DFT results

Crystal & Theory & E$_{v}$(CaCrO$_{4}$) - E$_{v}$(Sr$_{3}$SiO$_{5}$) [eV] & E$_{c}$(CaCrO$_{4}$) - E$_{c}$(Sr$_{3}$SiO$_{5}$) [eV] \\
\hline
I41/amd CaCrO4(100) on P4/ncc Sr3SiO5(101) & r2SCAN+rVV10 with HSE06 band edges & -1.79 & -3.84 \\